First-principles data

r²SCAN+U predicts that LiZnVF7 (lithium zinc vanadium fluoride) (space group P-1) (remark: the magnetic order is undecided) has a maximum atomic magnetic moment μ_max of 0.78 Bohr magnetons, a net magnetization of 0.10 T and an energy advantage of parallel spin alignment over the best alternative arrangement of 0.0 meV per magnetic atom.
r²SCAN+U predicts that VO (vanadium oxide) (space group C2/m) has a maximum atomic magnetic moment μ_max of 2.15 Bohr magnetons, a net magnetization of 0.00 T and an energy advantage of parallel spin alignment over the best alternative arrangement of -450 meV per magnetic atom.
r²SCAN+U gives KMnHP3O10 (space group P-1) (remark: the magnetic order is undecided) a maximum atomic magnetic moment μ_max of 3.39 Bohr magnetons, a net magnetization of 0.00 T and an energy advantage of parallel spin alignment over the best alternative arrangement of 0.0 meV per magnetic atom.
r2SCAN gives FeSO4 (space group I41/amd) a maximum atomic magnetic moment μ_max of 3.55 Bohr magnetons, a net magnetization of 0.00 T and an energy advantage of parallel spin alignment over the best alternative arrangement of -10.6 meV per magnetic atom. As measured, FeSO4 (CrVO4 type, Cmcm) has an ordered moment of 4.1 μB (for Fe).